Crystal  Symmetry  Theory  Remark  Total magnetic moment per atom [Bohr magnetons per atom]
C14 YMg₂  P6₃/mmc, #194  DFT (r2SCAN)  -  0.00
Ti5V7O28  R3  r2SCAN+U  the magnetic order is undecided  0.03
Tl3TaS4  I-43m  DFT (r2SCAN)  -  0.00
orthorhombic dibarium ferrite  Cccm, #66  r2SCAN+U  -  0.00
orthorhombic Li₃Cd₂SbO₆  Fddd, #70  DFT (r2SCAN)  -  0.00
trigonal Ru₃B  P3̄m1, #164  DFT (r2SCAN)  -  0.00
hexagonal CsTaW₃Te₂S₆  P6₃/mmc, #194  r2SCAN+rVV10  -  0.00
tetragonal CsInS₂  I4/mcm, #140  r2SCAN+rVV10  -  0.00
tetragonal Sr₁₉O₁₈(O₂)₂  P4/mmm, #123  DFT (r2SCAN)  the magnetic order is undecided  0.05
monoclinic Ca₄MgTe₃Se₂  C2/m, #12  DFT (r2SCAN)  -  0.00
GeWO4  Cc  DFT (r2SCAN)  -  0.00
cubic InTaO₃  Fd3̄m, #227  DFT (r2SCAN)  -  0.00
monoclinic NbV₅C₃  C2/m, #12  DFT (r2SCAN)  -  0.00
triclinic Cs₄Ba₄Ni₁₁Cu₅SiAs₁₅  P1, #1  DFT (r2SCAN)  -  0.00
RhAuGa3  P3m1  DFT (r2SCAN)  -  0.00
monoclinic AgCu₃O₄  P2/m, #10  DFT (r2SCAN)  -  0.00